DFT results

r2SCAN run on IrAl3 [P6_3/mmc], Co substituting for Al (11-fold site), with 4.17% cobalt finished: mean density of states in a window of roughly ±0.4 eV centred on E_F = 0.202 states/eV per atom
HSE06 run on In5N2PAs2 [Imm2], (100) facet, film thickness 7.8 Å finished: calculated energy band gap = 1.4 eV
LDA run on Mo5Ir4Ni [P4/mmm], (101) facet, film thickness 10.8 Å (remark: doubtful: it includes the strain energy of another functional's geometry) finished: surface energy = 3.7 J/m²
ωB97X run on ordered PbHf0.5Zr0.5O3 [R-3] (remark: doubtful: the step to a band edge, which was taken from another method's bands, may not hold here) finished: median of the optical transition energies = 12.52 eV
LAK run on Pd4SiP [Fddd], Pb substituting for Si, site fraction 1/4 (remark: doubtful: it includes the strain energy of another functional's geometry) finished: substitution energy E_sub = 1.4 eV
r2SCAN run on delafossite AgAlO2 [R-3m], Pb substituting for Al, 1 in 7 finished: length of lattice vector a = 2.958 angstrom, c-axis lattice parameter = 18.68 angstrom, mean dopant-site bond length (CN = 6) = 2.205 angstrom, volume change per atom = 7.167 %
HSE06 run on Nb2Mo3 [R-3m], (10-11) surface, 11.2 Å film finished: calculated energy band gap = 0.0 eV
r2SCAN run on In4Ga3PAs6 [P1], neutral As-on-Ga antisite defect (site 3 of 3), vs. pure elements, 28 atoms/cell finished: E_form = 2.2 eV
HSE06 run on NiAs-type MgTe [P6_3/mmc], Bi substituting for Mg, site fraction 1/24 (remark: doubtful: it includes the strain energy of another functional's geometry) finished: substitution energy E_sub = 3.0 eV
r2SCAN run on ZnTe [P42/mnm] finished: formation energy from the elements = -0.5 eV per atom; vs measured: ZnTe (zincblende (B3), F-43m): formation enthalpy = -120 kJ/mol (298 K)
LDA run on PH4I [P4/nmm], Mo substituting for P, site fraction 1/8 (remark: doubtful: it includes the strain energy of another functional's geometry) finished: substitution energy E_sub = 4.4 eV
r2SCAN run on MnMo11Ru4C8N8 [P3m1] finished: length of lattice vector a = 5.759 angstrom, c-axis lattice parameter = 11.14 angstrom
MACE-MPA-0 (machine-learned potential) run on CaZnO2 [P3_121] finished: formation energy from the elements = -2.3 eV per atom
PBEsol run on CoAl6Si2 [P-62m] finished: bulk modulus B = 106 GPa
PBEsol run on FeCoSb4 [P2/m], (110) surface, 8.4 Å film (remark: doubtful) finished: calculated energy band gap = 0.0 eV
PBEsol run on Au3Ag4 [Immm], (010) facet, film thickness 4.1 Å (remark: doubtful) finished: work function Φ = 4.8 eV
PBEsol run on MnCr2TiSe6 [R3], Zn substituting for Cr (site 1 of 2), 1 in 6 finished: substitution energy E_sub = 0.5 eV
LDA run on TiW2Mn, (110)-oriented film, thickness ~9 Å, Hf replacing the outermost Ti atoms finished: mean density of states in a window of roughly ±0.2 eV centred on E_F = 1.071 states/eV per atom, spin polarization near the Fermi level = -0.31 %, largest single-site spin moment (m_max) = 0.513 μB
vdW-DF-cx run on ordered Hf0.5Ti0.5Se1.5Te0.5 [P2_1/m], In substituting for Ti, site fraction 1/4 (remark: doubtful: the average over energy may be far from the value at the Fermi level itself, and can even change the other way) finished: mean density of states in a window of roughly ±0.4 eV centred on E_F = 0.285 states/eV per atom
HISS+SOC run on Ga3Al2As3Sb2 [Cm] finished: calculated energy band gap = 1.6 eV
optB86b-vdW run on Ti2Ni [Fd-3m], Bi substituting for Ti (14-fold site), 1 in 16 (remark: doubtful: it includes the strain energy of another functional's geometry) finished: substitution energy E_sub = 0.1 eV
r2SCAN run on AgCu2PS4 [Pmn21] finished: calculated largest gap near E_F = 1.526 eV, calculated energy gap between occupied and unoccupied states = 1.526 eV
PET-OMat-S (machine-learned potential) run on Zr2IrP [P2_1/m], (001) facet, film thickness 21.2 Å finished: surface energy = 1.5 J/m²
r2SCAN run on ZnGeSe [P3m1] finished: mean density of states in a window of roughly ±0.4 eV centred on E_F = 0.333 states/eV per atom